First-principles data

PBE0-D3(BJ)//ωB97X-D3(BJ) predicts that the gas-phase dissociative electron attachment e⁻ + IrCp(PMe3) → Ir(PMe3) + Cp⁻ (remark: not checked against measurements) has a thermochemical threshold energy at 0 K of 1.45 eV.

B2GP-PLYP-D3(BJ)//ωB97X-D3(BJ) gives the gas-phase ion-pair formation e⁻ + ScCp → Sc⁺ + Cp⁻ + e⁻ (remark: not checked against measurements) a thermochemical threshold energy at 0 K of 8.17 eV.

B2GP-PLYP-D3(BJ)//ωB97X-D3(BJ) gives the gas-phase ion-pair formation e⁻ + Hf(OMe)4(OH2) → Hf(OMe)4⁻ + H2O⁺ + e⁻ (remark: not checked against measurements) a thermochemical threshold energy at 0 K of 13.72 eV.

ωB97M-V//ωB97X-D3(BJ) predicts that electron-impact ion-pair formation from gas-phase SiH2(CO) producing SiH2⁻ and CO⁺ (remark: not checked against measurements) has a thermochemical threshold energy at 0 K of 14.19 eV.

B2GP-PLYP-D3(BJ)//ωB97X-D3(BJ) gives electron-impact ion-pair formation from gas-phase Ru(CO)4(PH3) producing Ru(CO)4⁻ and PH3⁺ (remark: not checked against measurements) a thermochemical threshold energy at 0 K of 9.12 eV.

B2GP-PLYP-D3(BJ)//ωB97X-D3(BJ) predicts that the gas-phase dissociative ionization e⁻ + ZnMe2(NH3) → ZnMe(NH3) + CH3⁺ + 2 e⁻ (remark: not checked against measurements) has a thermochemical threshold energy at 0 K of 12.89 eV.

B2GP-PLYP-D3(BJ)//ωB97X-D3(BJ) gives the gas-phase dissociative ionization e⁻ + MoO2Cl2(NHMe2) → MoOCl2(NHMe2) + O⁺ + 2 e⁻ (remark: not checked against measurements; a ground state's spin is unsure) a thermochemical threshold energy at 0 K of 19.64 eV.

PBE0-D3(BJ)//ωB97X-D3(BJ) gives the gas-phase dissociative ionization e⁻ + RhCp(NH3) → RhCp + NH3⁺ + 2 e⁻ (remark: not checked against measurements) a thermochemical threshold energy at 0 K of 11.07 eV.

PBE0-D3(BJ)//ωB97X-D3(BJ) gives the gas-phase dissociative electron attachment e⁻ + MoCl3(NMe2) → MoCl2(NMe2) + Cl⁻ (remark: not checked against measurements) a thermochemical threshold energy at 0 K of -0.09 eV.

r2SCAN-D4//ωB97X-D3(BJ) gives the gas-phase dissociative ionization e⁻ + RhCp(thf) → RhCp⁺ + THF + 2 e⁻ (thf: tetrahydrofuran) (remark: not checked against measurements) a thermochemical threshold energy at 0 K of 7.38 eV.

B2GP-PLYP-D3(BJ)//ωB97X-D3(BJ) gives the gas-phase ion-pair formation e⁻ + GaBr3(OMe2) → GaBr2(OMe2)⁺ + Br⁻ + e⁻ (remark: not checked against measurements) a thermochemical threshold energy at 0 K of 6.95 eV.

PBE0-D3(BJ)//ωB97X-D3(BJ) predicts that the As(SiH3)⁻ + H dissociation channel of electron attachment to an isolated AsH(SiH3) molecule (remark: not checked against measurements) has a thermochemical threshold energy at 0 K of 1.31 eV.

ωB97M-V//ωB97X-D3(BJ) gives the gas-phase ion-pair formation e⁻ + ZnF(NH2) → Zn(NH2)⁺ + F⁻ + e⁻ (remark: not checked against measurements) a thermochemical threshold energy at 0 K of 10.04 eV.

B2GP-PLYP-D3(BJ)//ωB97X-D3(BJ) predicts that dissociative electron attachment to gas-phase IrH2F yielding H⁻ and IrHF (remark: not checked against measurements; a ground state's spin is unsure) has a thermochemical threshold energy at 0 K of 2.61 eV.

ωB97M-V//ωB97X-D3(BJ) predicts that the gas-phase dissociative ionization e⁻ + Me-amd → CH3NCCH3 + NMe⁺ (rearranged) + 2 e⁻ (parent molecule: the neutral radical of the N,N'-dimethylacetamidinato ligand) (remark: not checked against measurements) has a thermochemical threshold energy at 0 K of 11.01 eV.

PBE0-D3(BJ)//ωB97X-D3(BJ) gives the gas-phase dissociative ionization e⁻ + AlMe2(OH) → AlMe(OH)⁺ + CH3 + 2 e⁻ (remark: not checked against measurements) a thermochemical threshold energy at 0 K of 10.05 eV.

ωB97M-V//ωB97X-D3(BJ) predicts that the gas-phase dissociative electron attachment e⁻ + TiCp(OH) → TiCp + OH⁻ (remark: not checked against measurements; a ground state's spin is unsure) has a thermochemical threshold energy at 0 K of 3.81 eV.

CCSD(T)//ωB97X-D3(BJ) gives electron-impact ion-pair formation from gas-phase GaCl2(OH2) producing GaCl2⁻ and H2O⁺ (remark: not checked against measurements) a thermochemical threshold energy at 0 K of 10.02 eV.

ωB97M-V//ωB97X-D3(BJ) predicts that dissociative ionization of gaseous Cu(NH2) by electron impact yielding Cu⁺ + NH2 + 2 e⁻ (remark: not checked against measurements) has a thermochemical threshold energy at 0 K of 10.27 eV.

r2SCAN-D4//ωB97X-D3(BJ) gives the reaction ZrCl3(OCH2CF3)(g) + e⁻ → ZrCl2(OCH2CF3)⁺(g, rearranged) + Cl⁻(g) + e⁻ (remark: not checked against measurements) a thermochemical threshold energy at 0 K of 8.18 eV.

ωB97M-V//ωB97X-D3(BJ) predicts that the Ti(NH2)2 + Cl⁺ + 2e⁻ channel in the electron ionization of gas-phase TiCl(NH2)2 (remark: not checked against measurements) has a thermochemical threshold energy at 0 K of 18.02 eV.

ωB97M-V//ωB97X-D3(BJ) gives the gas-phase dissociative ionization e⁻ + SiCl(OMe)3 → Si(OMe)3⁺ + Cl + 2 e⁻ (remark: not checked against measurements) a thermochemical threshold energy at 0 K of 11.21 eV.

CCSD(T)//ωB97X-D3(BJ) predicts that the gas-phase electron-impact dissociative ionization e + AlHCl2 → AlHCl⁺ + Cl + 2e (remark: not checked against measurements) has a thermochemical threshold energy at 0 K of 12.48 eV.

B2GP-PLYP-D3(BJ)//ωB97X-D3(BJ) predicts that the gas-phase dissociative ionization e⁻ + TiF3(NH3) → TiF2(NH3) + F⁺ + 2 e⁻ (remark: not checked against measurements) has a thermochemical threshold energy at 0 K of 23.51 eV.